ordered SrSi0.25Ge0.75 (space group Cm) | r²SCAN | mean atomic volume 28.5 Å3/atom
PbVF6 (space group R-3) | r²SCAN | largest atomic spin magnetic moment 0.995 μB